Simulation summary

## Pt5TiP in P4/mmm, +0.75% shear strain between [110] and [001]
DFT (LDA) results
electronic density of states near the Fermi level (within about 0.2 eV): 0.620 states/eV per atom
strain energy: 0.182 meV/atom
τ: 0.519 GPa

## GaZnHf4O2 in P-6m2
SOGGA11 results
electronic density of states near the Fermi level (within about 0.2 eV): 0.636 states/eV per atom

## hexagonal FeGe in P6/mmm, +1.5% biaxial strain in the (10-10) plane
DFT-PBEsol results
electronic density of states near the Fermi level (within about 0.2 eV): 0.775 states/eV per atom
spin polarization near the Fermi level: -53.82 %
largest atomic spin magnetic moment: 1.519 Bohr magnetons
strain energy: 5.191 meV/atom
avg. in-plane stress (+ = tension): 4.113 GPa
observed: unstrained FeGe (hexagonal, P6/mmm): ordered moment 1.67 μB (for Fe, 4.2 K)

## Pt2FeMg in P4/mmm, +0.5% biaxial strain in the (001) plane
r²SCAN+SOC results
electronic density of states near the Fermi level (within about 0.2 eV): 0.512 states/eV per atom
largest atomic spin magnetic moment: 3.353 Bohr magnetons
max. abs. orbital moment on a single atom: 0.058 Bohr magnetons

## SnTaSe2 in P-6m2, -1.5% uniaxial strain along [1-100]
DFT (LDA) results
electronic density of states near the Fermi level (within about 0.2 eV): 0.416 states/eV per atom
mean Fermi speed: 5.077 10⁵ m/s

## TaTiN2 in Pmmn, on the lattice of TiMoN2
r²SCAN+rVV10 results
electronic density of states near the Fermi level (within about 0.2 eV): 0.350 states/eV per atom

## dizirconium silicide in I4/mcm
DFT-PBEsol results
electronic density of states near the Fermi level (within about 0.2 eV): 0.544 states/eV per atom
isotropically averaged Drude plasma energy: 3.544 eV
Drude plasma frequency for light polarized in the basal plane: 2.858 eV
c-axis unscreened plasma energy: 4.620 eV
direction-averaged ρλ: 18.72 10⁻¹⁶ Ω m²
ρλ figure of merit for basal-plane transport: 26.11 10⁻¹⁶ Ω m²

## Fe2CrCSn in P4/mmm, -1.5% uniaxial strain along [001]
DFT (LDA) results
remark: doubtful: the cells may be in different spin or electronic states, so their differences needn't come from the stated change
electronic density of states near the Fermi level (within about 0.2 eV): 0.753 states/eV per atom
spin polarization near the Fermi level: -46.02 %
largest atomic spin magnetic moment: 1.773 Bohr magnetons

## hexagonal molybdenum phosphide
DFT-PBEsol results
electronic density of states near the Fermi level (within about 0.2 eV): 0.388 states/eV per atom
mean Fermi speed: 6.258 10⁵ m/s
isotropically averaged Drude plasma energy: 5.550 eV
Drude plasma frequency for light polarized in the basal plane: 5.265 eV
c-axis unscreened plasma energy: 6.081 eV
direction-averaged ρλ: 11.02 10⁻¹⁶ Ω m²

## CaLiIn5 in P4/mmm, on the lattice of CaZnIn5
DFT-r2SCAN results
electronic density of states near the Fermi level (within about 0.2 eV): 0.447 states/eV per atom

## Hf2SiO in P6_3/mmc, +0.5% biaxial strain in the (0001) plane
WC results
electronic density of states near the Fermi level (within about 0.2 eV): 0.295 states/eV per atom

## PbSi4C2Ge3 in Imm2
DFT-PBEsol results
electronic density of states near the Fermi level (within about 0.2 eV): 0.142 states/eV per atom
G_Hill: 45.77 GPa
Hill-averaged Young's modulus: 117.2 GPa
Poisson's ratio (Hill): 0.281
longitudinal sound velocity v_l (polycrystalline): 5.363 km s⁻¹
transverse elastic wave velocity in the polycrystal: 2.962 km s⁻¹

## PtZn5V2 in C222
WC results
electronic density of states near the Fermi level (within about 0.2 eV): 0.756 states/eV per atom
spin polarization near the Fermi level: 50.15 %
largest atomic spin magnetic moment: 1.719 Bohr magnetons

## AuMn3N in Pm-3m
WC results
remark: not the ground state
electronic density of states near the Fermi level (within about 0.2 eV): 0.439 states/eV per atom
spin polarization near the Fermi level: -4.50 %
largest atomic spin magnetic moment: 3.145 Bohr magnetons

## CuNiSrSi in P-6m2
DFT-HSE06 results
electronic density of states near the Fermi level (within about 0.2 eV): 0.358 states/eV per atom

## Pd2Ti in I4/mmm, -1% uniaxial strain along [001]
DFT-PBEsol results
electronic density of states near the Fermi level (within about 0.2 eV): 0.705 states/eV per atom
mean Fermi speed: 3.179 10⁵ m/s
strain energy: 0.674 meV/atom
uniaxial stress (tension positive): -1.538 GPa

## scandium monoselenide in P-6m2
LDA (VWN) results
electronic density of states near the Fermi level (within about 0.2 eV): 1.433 states/eV per atom
mean Fermi speed: 2.180 10⁵ m/s
isotropically averaged Drude plasma energy: 3.616 eV
Drude plasma frequency for light polarized in the basal plane: 3.772 eV
c-axis unscreened plasma energy: 3.281 eV
direction-averaged ρλ: 10.42 10⁻¹⁶ Ω m²

## Pb4Cr in Im-3m
PBEsol+SOC results
remark: not the ground state
electronic density of states near the Fermi level (within about 0.2 eV): 0.666 states/eV per atom
largest atomic spin magnetic moment: 3.219 Bohr magnetons
max. abs. orbital moment on a single atom: 0.015 Bohr magnetons

## In4Sn in C2/m, +0.75% biaxial strain in the (001) plane
DFT-PBEsol results
electronic density of states near the Fermi level (within about 0.2 eV): 0.443 states/eV per atom
strain energy: 0.839 meV/atom
avg. in-plane stress (+ = tension): 0.695 GPa

## InY3N in Pm-3m, +2.25% biaxial strain in the (001) plane
DFT-HSE06 results
electronic density of states near the Fermi level (within about 0.2 eV): 0.369 states/eV per atom
strain energy: 13.60 meV/atom
avg. in-plane stress (+ = tension): 4.169 GPa

## indium monotelluride-II
SCAN results
electronic density of states near the Fermi level (within about 0.2 eV): 0.463 states/eV per atom
mean Fermi speed: 10.01 10⁵ m/s

## PdPtSi4 in P4/mmm
r²SCAN+SOC results
electronic density of states near the Fermi level (within about 0.2 eV): 0.280 states/eV per atom

## FeRuBaS6 in P-6m2
PBEsol+SOC results
electronic density of states near the Fermi level (within about 0.2 eV): 0.343 states/eV per atom

## GaNb2 in I4/mmm
r²SCAN-L results
electronic density of states near the Fermi level (within about 0.2 eV): 0.993 states/eV per atom
mean Fermi speed: 2.692 10⁵ m/s

## Y3MgO in Pm-3m, on the lattice of MgSc3O
DFT (LDA) results
electronic density of states near the Fermi level (within about 0.2 eV): 0.550 states/eV per atom

## Zr2CO in R-3m, +1% uniaxial strain along [0001], other dimensions held
DFT-PBEsol results
electronic density of states near the Fermi level (within about 0.2 eV): 0.299 states/eV per atom
mean Fermi speed: 6.686 10⁵ m/s
isotropically averaged Drude plasma energy: 5.909 eV
Drude plasma frequency for light polarized in the basal plane: 6.715 eV
c-axis unscreened plasma energy: 3.818 eV
direction-averaged ρλ: 11.65 10⁻¹⁶ Ω m²

## GaZn2AgBa in Imm2, at 1 GPa
DFT-HSE06 results
electronic density of states near the Fermi level (within about 0.2 eV): 0.358 states/eV per atom

## GeSn8C in R3m
DFT (LDA) results
electronic density of states near the Fermi level (within about 0.2 eV): 0.199 states/eV per atom

## AlCr in Pm-3m
AM05 results
remark: not the ground state
electronic density of states near the Fermi level (within about 0.2 eV): 0.543 states/eV per atom
mean Fermi speed: 3.661 10⁵ m/s
spin polarization near the Fermi level: -23.54 %
largest atomic spin magnetic moment: 2.515 Bohr magnetons

## VTaN2 in Pmn2_1
rMS-RPBEl results
electronic density of states near the Fermi level (within about 0.2 eV): 0.535 states/eV per atom

## Al3Ga2N3P2 in R3m
DFT-HSE06 results
electronic density of states near the Fermi level (within about 0.2 eV): 0.029 states/eV per atom

## CuCaO2 in P4/mmm, -1.5% uniaxial strain along [110]
DFT (LDA) results
electronic density of states near the Fermi level (within about 0.2 eV): 0.169 states/eV per atom
mean Fermi speed: 6.828 10⁵ m/s
strain energy: 2.769 meV/atom
uniaxial stress (tension positive): -5.172 GPa